InSbTe in Pnma, #62, temperature: 600, doping: 19 by r2SCAN with spin-orbit coupling → transport effective mass at an electron density of 10¹⁹ cm⁻³ and 600 K 0.39 mₑ, maximum n-type power factor at 600 K (τ = 10 fs) 50.4 μW/(cm K²), maximum n-type power factor along the best axis at 600 K (τ = 10 fs) 75.3 μW/(cm K²), m*_cond (10¹⁹ holes/cm³, 600 K) 0.48 mₑ, p-type power factor maximised over carrier concentration at 600 K for a 10 fs scattering time 28.6 μW/(cm K²), peak thermoelectric power factor (PF) for holes along the most favourable axis at 600 K with a constant relaxation time of 10 fs 53.0 μW/(cm K²)